Formula; Case; Theory; Remark; Maximum cross-section σ_max of the 1st of 3 O K-edge absorption peaks [Mb]; O K-edge absorption cross section at the 2nd of 3 peaks [Mb]; O K-edge XAS peak height (absolute cross section, 3rd of 3 peaks) [Mb]
amorphous InGaZnO4 of low density (4.75 g/cm³); "O atom (neighbours Zn at 1.94 Å (which has 3 O), Zn at 2.06 Å (3 O), In at 2.20 Å (5 O), In at 2.21 Å (5 O); 2.78 Å from the defect) at an O vacancy (charge +2; the missing O was bonded to 1 In and 3 Zn; nearest metals In at 2.0 Å, Zn at 2.0 Å, Zn at 2.3 Å, Zn at 3.1 Å and Zn at 3.2 Å), 1 eV broadening, energy scale calibrated to ZnO's measured peak"; LAK with a full core hole on r2SCAN geometries; "not checked against measurements; a learned potential made the glass"; 1.05; 0.87; 0.40